Compound  Space group  System  Method  Maximum spin magnetic moment on a single atom [μB]  Energy relative to the state initialized with parallel spins [meV per Co atom]
Ca3CoO  Pm-3m, No. 221  two-up, one-down spin sequence  LDA  1.143  21.63